Computed values

At the r²SCAN level, Hf2Pt2Se3Te5 [Cm] (remark: doubtful: it includes the strain energy of another functional's geometry) shows an E_f of -0.76 eV per atom. At the MS-PBEl level, the neutral Al vacancy (VAl) (site 3 of 6) in RuCu3Al6 [P3m1] (30 atoms per supercell) shows a N(E) within ~0.4 eV of E_F of 0.298 states/eV per atom. According to r²SCAN, a C substitutional on B (CB) in MoAlB4 [Immm] (1 out of 16) has an energy of substitution of 1.62 eV. At the r²SCAN level, neutral Al on the S site (AlS) (site 2 of 3) in Li5AlS4 [P21/m] (40 atoms per supercell) shows a cell spin magnetic moment of 1 Bohr magnetons and a largest local spin magnetic moment μ_spin of 0.228 Bohr magnetons. According to WC, a Se substitutional on Br (SeBr) (next to 2 Tl) in Cs2Tl3Br5 [C2/m] (1 out of 15) has a calculated widest band gap in the vicinity of the Fermi level of 1.934 eV and a calculated E_LUMO − E_HOMO of 0.325 eV. At the r²SCAN level, the RuPtO4(010) surface [P21/c] (film 6.7 angstroms in thickness) shows an avg. NN distance r_NN of 1.925 Å, a film thickness (nucleus to nucleus) of 6.428 Å and a minimum distance between any two atoms of 1.859 Å. According to r2SCAN+rVV10, the neutral K vacancy (VK) in KMnCl3 [P21/m] (30 atoms per supercell) (remark: not the ground state) has a cell spin magnetic moment of 29 Bohr magnetons and a largest local spin magnetic moment μ_spin of 4.382 Bohr magnetons. At the HSE level, Ir4Cd3Si [Fmmm] shows a calculated energy band gap of 0.00 eV. At the BEEF-vdW level, a Fe substitutional on Pt (FePt) in PtAuCuIn [I-4m2] (1 out of 8) (remark: doubtful: it includes the strain energy of another functional's geometry) shows an energy of substitution of 1.28 eV. According to r²SCAN, the Fr4RbBr5(100) surface [Immm] (film 10.2 angstroms in thickness) has a conduction band minimum below the vacuum level of 1.33 eV. According to r2SCAN+D3(BJ), the La2Rh2Au(100) surface [P4/mbm] (film 7.4 angstroms in thickness) has a N(E) within ~0.2 eV of E_F of 0.604 states/eV per atom. At the MS-PBEl level, Co2VSiGe [Cmcm] (remark: doubtful: it includes the strain energy of another functional's geometry) shows an enthalpy of mixing ΔH_mix from the I4/mmm end members Co2VSi2 and Co2VGe2 of 7.596 meV atom⁻¹. According to HSE, the neutral Al vacancy (VAl) (site 3 of 3) in TaCo6Al5 [Cmmm] (36 atoms per supercell) has a N(E) within ~0.4 eV of E_F of 0.323 states/eV per atom, a DOS spin polarization near E_F of 1.95 %, a cell spin magnetic moment of 13.78 Bohr magnetons and a largest local spin magnetic moment μ_spin of 1.475 Bohr magnetons. At the r²SCAN level, TiPd2Sn [I4/mmm] shows an E_f of -0.62 eV per atom. According to r²SCAN, the neutral O vacancy (VO) (site 1 of 3) in SnAl2O4 [Ama2] (pure-element reservoirs, 42-atom supercell) has a defect formation enthalpy ΔH_f of 6.11 eV. At the GGA-PBEsol level, Ca12SnSi3O4 [Im-3m] shows an elastic Debye temperature θ_D of 497.3 K.